First-principles data

## Sc4Ni13C4 (scandium nickel carbide) [Cmmm]
DFT (r2SCAN) results
volume-specific absorption cross-section σ_abs/V of a small sphere in H₂O (400–700 nm): 17 μm²/μm³
volume-specific absorption cross-section σ_abs/V of a small sphere in H₂O (700–1350 nm): 5.4 μm²/μm³

## intermetallic Sc4RuAl [F-43m]
DFT (r2SCAN) results
volume-specific absorption cross-section σ_abs/V of a small sphere in H₂O (400–700 nm): 15 μm²/μm³
volume-specific absorption cross-section σ_abs/V of a small sphere in H₂O (700–1350 nm): 5.0 μm²/μm³

## intermetallic Pt3AgGa2 [P4/mmm]
DFT (r2SCAN) results
volume-specific absorption cross-section σ_abs/V of a small sphere in H₂O (400–700 nm): 18 μm²/μm³
volume-specific absorption cross-section σ_abs/V of a small sphere in H₂O (700–1350 nm): 5.8 μm²/μm³

## intermetallic HfPd14Cu [P4/mmm]
DFT (r2SCAN) results
volume-specific absorption cross-section σ_abs/V of a small sphere in H₂O (400–700 nm): 16 μm²/μm³
volume-specific absorption cross-section σ_abs/V of a small sphere in H₂O (700–1350 nm): 3.4 μm²/μm³